DFT results

| crystal | symmetry | case | measured | theory | remark | result |
|---|---|---|---|---|---|---|
| tetragonal WSi2 | I4/mmm | -3.6% uniaxial strain along [001], other dimensions held | - | PET-MAD-S 1.6 (machine-learned potential) | - | E_strain 29.49 meV atom⁻¹; uniaxial stress (tension positive) -20.74 GPa |
| WSSe | - | isolated sheet, uniaxially strained by -0.75% along a shortest lattice vector | - | GFN1-xTB (tight binding) | - | E_strain 0.602 meV atom⁻¹; uniaxial stress as force per unit width (positive for tension) -0.857 N/m |
| HfPdTe2S2 | P2/m | - | - | rev-vdW-DF2 | - | density of states within about 0.2 eV of the Fermi energy 0.296 states/eV per atom |
| CoPt3GeSi3 | Pm, monoclinic | under biaxial strain of +2% in the (010) plane, other dimensions fixed | - | DFT (PBE) | - | average nearest-neighbor distance 2.406 Å; shortest bond length from Ge to its first coordination sphere 2.402 Å; longest Ge–neighbour distance in the first coordination sphere 2.820 Å |
| Ba2SrHf3O9 | P4/mmm, tetragonal | - | - | r2SCAN meta-GGA | doubtful | hole effective mass (harmonic mean over directions) 1.355 m_e |
| SrAlP | P4/nmm, tetragonal | - | - | SevenNet-l3i5 (machine-learned potential) | - | incompressibility 44 GPa |
| Zn2SiGeP4 | Pc, monoclinic | under biaxial strain of +1.2% in the (010) plane | - | r2SCAN meta-GGA | - | calculated Eg 1.29 eV |
| C15 ZrZn2 | Fd-3m | -2% uniaxial strain along [001] | unstrained ZrZn2 (cubic, Fd-3m): density 7.16 g/cm³ | DFT (PBEsol) | - | volumetric mass density 7.751 g cm⁻³; average nearest-neighbor distance 2.690 Å; shortest bond length from Zr to its first coordination sphere 2.967 Å; longest Zr–neighbour distance in the first coordination sphere 3.138 Å |